Hf4TlGaPbN2 (Pmn21), (010) surface | r²SCAN (remark: on (010), next to Pb and Tl) | r2SCAN H2(g) dissociative chemisorption barrier 1.35 eV | energy of the H2 dissociation transition state with the r2SCAN functional 1.35 eV | adsorption energy ΔE_ads of H2 dissociated into neighboring fragments, calculated with r2SCAN 1.02 eV
NbMoS (P4/nmm) | r2SCAN+rVV10 | bulk modulus K 102 GPa
ScZr2O4N (Cmcm) | r²SCAN | net magnetic moment μ 0.00 μB/atom
Zr32Au14C16PS (Amm2) | r²SCAN | volume 16.8 Å³ per atom
Lu3Zr3Ni2 (Amm2) | r²SCAN | maximum local magnetic moment 0.14 μB | saturation magnetization 0.10 T | magnitude of the spin polarization at the Fermi level 4 % | energy change from FM to the most stable non-FM ordering 10.4 meV per magnetic atom
RaBa3SrO(O2)4 (P4/nmm) | G₀W₀@r2SCAN | computed Eg (G0W0) 4.73 eV
VFeRuAl (P4/nmm) | r²SCAN | computed energy gap 0.00 eV
Ti4Ni2C3 (P-3m1) | r²SCAN | volume 11.4 Å³ per atom